Simulation summary

Ba2SrCaTi4O12 [I4mm, No. 107] by vdW-DF-cx (remark: doubtful) -> hole mass (harmonic mean over directions) 1.307 m_e
Pt3Se4Te2 [Cm, No. 8] by r2SCAN+D3(BJ) -> mean spacing of the layers 5.151 Å